| Formula | Symmetry | Method | Energy of mixing ΔE_mix (reference states: CdHg3Se3Te and CdHg3S3Te, both in space group R3m) [meV/atom] | Highest phonon frequency at q = 0 for the cell used in the calculation [cm-1] |
|---|---|---|---|---|
| CdHg3Se2STe | Cm | WC | 1.939 | 271.5 |